Simulation summary

When the MnAu₂Ga (110) surface [Fm-3m, cubic] (8.9 Å thick film) is calculated with PBEsol, the workfunction is 4.8 eV.
We ran HSE06 on the (101) surface of HfTi2Al4 [I4/mmm] (4.1 Å film) and found that its workfunction is 4.4 eV.
We ran r2SCAN on the SrLaAuGe (110) surface [F-43m, cubic] (7.9 Å thick film) and found that its workfunction is 3.0 eV.
We ran r2SCAN on the Zr₂AuB₂ (110) surface [Cmmm, orthorhombic] (6.1 Å thick film) and found that its workfunction is 3.2 eV.
When the Nb₅V (100) surface [C2/m, monoclinic] (19.4 Å thick film) is calculated with PBEsol, the workfunction is 3.8 eV.
We ran PBEsol on the SrCuNiP₂ (100) surface [I-4m2, tetragonal] (6.0 Å thick film) and found that its workfunction is 3.6 eV.
When the LaBiTe (100) surface [Pnma, orthorhombic] (4.0 Å thick film) is calculated with HSE12s, the workfunction is 3.9 eV.
We ran vdW-DF3-opt1 on the CoCuIn₃ (11-20) surface [P3m1, trigonal] (6.6 Å thick film) and found that its workfunction is 4.5 eV.
We ran r2SCAN+SOC on the TaW₃Mo₄ (100) surface [Immm, orthorhombic] (7.9 Å thick film) and found that its workfunction is 4.1 eV.
When the CaMg₂Cu₂ (010) surface [C2/m, monoclinic] (8.1 Å thick film) is calculated with PBEsol, the workfunction is 3.5 eV.
We ran r2SCAN on the (110) surface of Ta5Nb3 [P4/mmm] (7.0 Å film) and found that its workfunction is 4.8 eV.
We ran r2SCAN on a (100) film of SrScSn (about 7 Å thick (on the ordered crystal's own axes), with Mn for the outermost Sc) and found that its workfunction is 3.1 eV.
We ran BEEF-vdW on the MnFe₂PdNi₂ (110) surface [P4/mmm, tetragonal] (3.7 Å thick film) and found that its workfunction is 4.7 eV.
We ran HSE06 on the LuAu₃ (100) surface [Pmmn, orthorhombic] (4.9 Å thick film) and found that its workfunction is 4.3 eV.
When the CaRhSn₂ (001) surface [Cmcm, orthorhombic] (14.9 Å thick film) is calculated with HSE06, the workfunction is 4.1 eV.
We ran HSE06 on a film with its surfaces parallel to the (110) planes of PdAl (thickness of about 10 Å, with substitution of the outermost Al by Zn) and found that its workfunction is 4.2 eV.
We ran AM05 on the RuAl₂ (001) surface [I4/mmm, tetragonal] (4.2 Å thick film) and found that its workfunction is 2.9 eV.
When the Ir (11-20) surface [R-3m, rhombohedral] (10.8 Å thick film) is calculated with HSE06, the workfunction is 4.9 eV. In the lab, Ir (fcc, Fm-3m) shows a work function of 5.3 eV (polycrystal).
When the Nb₅Mo (110) surface [P4/mmm, tetragonal] (9.2 Å thick film) is calculated with HSE06, the workfunction is 4.6 eV.
When the PtTe (10-10) surface [P6₃/mmc, hexagonal] (14.6 Å thick film) is calculated with PBEsol, the workfunction is 4.7 eV.
When a two-dimensional (2D) nanosheet of ordered In₂SSe₁.₅Te₀.₅ [Pm, monoclinic] (2L) is calculated with PBEsol+D3 (remark: doubtful), the workfunction is 5.7 eV.
When the Co₄Ni (100) surface [C2/m, monoclinic] (10.6 Å thick film) is calculated with MS-PBEl, the workfunction is 4.5 eV.
We ran r2SCAN on the (100) surface of BaGa3Al [I4mm] (9.1 Å film) and found that its workfunction is 3.5 eV.
We ran PBEsol on the Mg₃Sc₄Cu (110) surface [P4/mmm, tetragonal] (9.2 Å thick film) and found that its workfunction is 3.5 eV.